First-principles data

At the rev-vdW-DF2 level, the band of the O-H stretch of weakly hydrogen-bonded OH bonded to Si (the higher in wavenumber of 2 such; 2 modes per cell) at the reacting site before the step O-H* + SiH3(NiPr2) → O-SiH3* + HNiPr2 on hydroxylated (101) face of α-cristobalite SiO₂ with 4.9 OH nm⁻² present as single silanols (1.6 nm² cell) shows an average length of the stretching bonds of 0.976 angstrom.